DFT results

rev-vdW-DF2 gives CrSi2 (space group #70) ((001)-plane biaxial strain: +2%) (remark: doubtful: the gap is so narrow that the bands may be crossed or inverted) a calculated band gap of 0.09 eV. Experiment gives unstrained CrSi2 (phase not stated) a band gap of 0.3 eV (single crystal, thermal gap from resistivity slope, high-temperature resistivity). HSE06 hybrid DFT gives GaYF6 (space group #225) ((001)-plane biaxial strain: +2%, cell clamped out of plane) a calculated band gap of 8.69 eV.